At the PBE0 level, CaAl₂ThO₆ [Pmn2₁] shows a calculated least direct gap of 7.76 eV, a density of 6.71 g/cm³ and an energy above competing phases of 40 meV/atom.